compound, symmetry, case, theory, remark, largest local magnetic moment (spin contribution) [Bohr magnetons]
VCuK2Se4(100), #70, thickness t = 6.9 Å, r2SCAN+rVV10, "doubtful: the run may have ended in a false, metastable or unconverged electronic or spin state", 2.120
TaCrCa2O6, #12, "titanium-on-chromium substitution, 1 of 4 replaced", HSE06, not the ground state; doubtful, 2.816